First-principles data

MgO, Li atom occupying a Mg lattice site complexed with a Li atom occupying a Mg lattice site / HSE06 hybrid DFT / E_bind (positive if bound) for (Li_Mg-Li_Mg)⁰ from Li_Mg⁰ + Li_Mg⁰: 0.39 eV / E_bind (positive if bound) for (Li_Mg-Li_Mg)⁻ from Li_Mg⁻ + Li_Mg⁰: 0.17 eV / E_bind (positive if bound) for (Li_Mg-Li_Mg)²⁻ from Li_Mg⁻ + Li_Mg⁻: -0.48 eV